DFT results

hybrid DFT (HSE06) run on cubic MgO (Fm-3m, cubic), Fe at the Mg position (Fe_Mg), charge 0, spin 2, about C2h symmetry, nucleus: O with 5 Mg at 2.10 to 2.12 Å and 1 Fe at 2.12 Å, 2.12 Å from the atom with the most spin, mean of 2 alike finished: integrated p spin density inside the atomic PAW sphere = 0.040 electrons
r2SCAN with semicore states run on non-crystalline In–Ga–Zn oxide with [In]:[Ga]:[Zn] = 1:3:2, O atom (bonded to 3 Ga at 1.83 to 2.00 Å), defect-free quenched configuration #6 (remark: such values missed their lab check; a learned potential made the glass) finished: ¹⁷O C_Q = 3.81 MHz
LAK with a full core hole on r2SCAN geometries run on non-crystalline In–Ga–Zn oxide with [In]:[Ga]:[Zn] = 2:1:2, O atom (of a hydroxyl; neighbours Zn at 1.96 Å (which has 4 O), Zn at 2.01 Å (4 O), In at 2.28 Å (6 O); H at 0.981 Å; 0.98 Å from the defect) at interstitial H (charge +1; as a hydroxyl; nearest metals Zn at 2.5 Å, Zn at 2.5 Å, Ga at 2.5 Å, In at 2.7 Å and In at 3.2 Å) (remark: such values missed their lab check; a learned potential made the glass) finished: O K-edge XAS onset shift vs. the same atom in the defect-free structure = 2.63 eV, O K-edge XAS centroid shift vs. the same atom in the defect-free structure = 0.73 eV
r2SCAN+rVV10//rev-vdW-DF2 run on the reaction CHCO* → CH* + CO* on Rh(100) (remark: not checked against measurements) finished: surface reaction energy ΔE, each adsorbate in its own cell = -1.34 eV
rev-vdW-DF2 run on clean alpha-Al2O3 (0001), ordered monolayer of the carboxylic acid C12H25NO2 (R-COOH → RCOO* + H*, R = 11-aminoundecyl, H* on a surface anion), 1-molecule cell, 2.56 molecules/nm² (remark: this kind of calculation missed its lab check) finished: monolayer thickness d between the uppermost atoms of the uncoated substrate and of the molecules, neglecting H = 10.3 angstrom
rev-vdW-DF2 run on β-Si3N4(0001) surface terminated with 6.0 NH2 and 6.0 NH per nm², band of the twist of NH2 bonded to two Si (mixed with the Mo-N stretch of N bonded to Mo and Si; one mode per cell) at the reacting site after the step N-MoF5* + NH3 → N-MoF4(NH2)* + HF (earlier: MoF6 binds at N-H and loses F as HF; one surface proton had also moved), slab model with a cell area of 1.5 nm² (remark: not checked against measurements; the product may have lower forms) finished: IR intensity per cell with the field normal to the surface = 11 km/mol
r2SCAN+rVV10 run on Gd:ZrO2 in the antipolar Pbca phase, 12.5 cation% Gd, with compensating V_O on 3.12% of O sites, in-plane lattice fixed to the polar phase's (001) plane at +2% biaxial strain, most stable orientation of this phase, one Zr28Gd4O62 special quasirandom structure (remark: not checked against measurements) finished: shortest lattice parameter of the pseudocubic cell = 5.018 angstrom, length of the middle pseudocubic axis = 5.212 angstrom, longest pseudocubic lattice constant = 5.399 angstrom
r2SCAN+rVV10 run on antipolar orthorhombic (Pbca) HfO2 co-doped with 3.12 cat.% Ba and 6.25 cat.% Ta, relaxed lattice parameters and positions (zero stress), one Hf29Ta2BaO64 SQS, no configurational averaging finished: cell volume divided by the number of cation sites = 33.22 Å3